Calculated properties

crystal, space group, system, theory, remark, result
w-aluminum nitride, -, "Ag-on-Al substitution (Ag_Al), charge 0, spin 1, about C1 symmetry, nucleus: Al with 4 N at 1.87 to 1.89 Å, 1.87 Å from the atom with the most spin, the lower in axial coupling's size of 2 such", PBEsol on HSE06 geometries, -, ²⁷Al nuclear quadrupole coupling constant (NQCC) -2.72 MHz; integrated spin magnetization in the atom's Voronoi volume 0.002 electrons
sapphire (aluminum oxide), -, "complex formed by a Hf-on-Al substitution and a Si-on-Al substitution (Hf_Al–Si_Al), charge -1, spin 1/2, about C3 symmetry, nucleus: Al with 6 O at 1.84 to 1.99 Å, 3.23 Å from the atom with the most spin, mean of 3 alike", HSE, this charge is never the stable one, ²⁷Al nuclear quadrupole coupling constant (NQCC) -3.41 MHz; η_EFG 0.61; integrated spin magnetization in the atom's Voronoi volume -0.001 electrons; atomic p spin population ρp (PAW sphere) -0.001 electrons
cubic yttria, -, "complex formed by an Al-on-Y substitution and an Al-on-Y substitution (Al_Y–Al_Y), charge +1, spin 1/2, on the Y site with 6 O at a mean 2.28 Å and the Y site with 6 O at a mean 2.28 Å, about C1 symmetry, nucleus: Al with 4 O at 1.82 to 1.88 Å, part of the defect, 3.02 Å from the atom with the most spin", r²SCAN on HSE06 geometries, "a lower, rearranged state exists", ²⁷Al nuclear quadrupole coupling constant (NQCC) -4.91 MHz; integrated spin magnetization in the atom's Voronoi volume -0.005 electrons
rutile titanium dioxide, P42/mnm, "complex formed by an Al-on-Ti substitution and the H interstitial (Al_Ti–H_i), charge -1, spin 1/2, about C1 symmetry, nucleus: Al with 6 O at 1.87 to 1.97 Å, part of the defect, 3.49 Å from the atom with the most spin", r²SCAN on HSE06 geometries, "the sign means little, as η is near 1", ²⁷Al nuclear quadrupole coupling constant (NQCC) 3.14 MHz